Calculated properties

Formula & System & Functional & Remark & log10 k_−1 (k_−1 in s⁻¹, reverse step, ZPE-corrected) at 125 °C & log10 k_−1 (k_−1 in s⁻¹, reverse step, ZPE-corrected) at 400 °C \\
\hline
a Si dangling bond (backed by two Ge and one O) near the interface of HfO2/SiO2 on Si0.75Ge0.25(001) strained to Si & 0.4 Å into the Si0.75Ge0.25 from interface 4, the lower (001) face of Si0.75Ge0.25 against SiO2, total charge 0, reaction: Si-H + H2O → Si-OH + H2 & RPBE + transition-state theory with a kT/h prefactor & one path at one site in one model; the products have a lower arrangement; not checked against measurements & -4.1 & 3.1 \\
Si dangling bond back-bonded to three Si atoms near the HfO₂/Si(001) interface & 0.7 Å into the Si from interface 2, the lower (001) face of Si against HfO2, total charge 0, reaction: Si• + HCl → Si-Cl + H & RPBE + transition-state theory with a kT/h prefactor & one path at one site in one model; the released atom ends up bonded, not free; the products have a lower arrangement; not checked against measurements & 0.0 & 5.5 \\